DFT results

Crystal & Symmetry & Case & Functional & Remark & Formation energy [eV/atom] & expt. \\
\hline
Ga3Al2Sb5 & I-4m2, tetragonal & - & MACE-MPA-0+D3(BJ) (machine-learned potential) & - & -0.10 & - \\
IrNi2Cu & Pmmm & - & MACE-MPA-0 (machine-learned potential) & - & 0.05 & - \\
Ge4SeS3 & R3m, rhombohedral & - & LDA & doubtful: it includes the strain energy of another functional's geometry & -0.26 & - \\
ScTaGaAl & Pmm2, orthorhombic & - & PBE & doubtful: it includes the strain energy of another functional's geometry & -0.30 & - \\
K2BiPb3 & R-3m, rhombohedral & - & vdW-DF-cx & doubtful: the k-mesh, or the interpolation on it, may be too coarse & -0.29 & - \\
Mo3Al3Si2Ge & C2 & - & LAK & doubtful: it includes the strain energy of another functional's geometry & -0.32 & - \\
Sc4SeS5 & - & sheet & MACE-MPA-0 (machine-learned potential) & - & -1.70 & - \\
arsenic trisulfide & Pnma, orthorhombic & - & PBE+D3(BJ) & - & -0.20 & As2S3 (orpiment, P21/c): formation enthalpy = -91.6 kJ/mol, or -0.19 eV/atom (298.15 K) \\
palladium monogermanide & P213, cubic & - & r2SCAN & doubtful: it includes the strain energy of another functional's geometry & -0.26 & - \\
rock-salt silver chloride & - & - & RPBE & doubtful: it includes the strain energy of another functional's geometry & -0.40 & formation enthalpy = -127.1 kJ/mol (298 K) \\
Ta4WTiC6 & C2/m, monoclinic & - & PBE & - & -0.60 & - \\
Ba2AgSi3 & Fddd, orthorhombic & - & PBEsol & doubtful: it includes the strain energy of another functional's geometry & -0.47 & - \\